Calculated properties

Crystal	Symmetry	System	Method	Electron effective mass [mₑ]
C34H22S4	C2/m, monoclinic	at 0.5 GPa	DFT (LDA)	1.74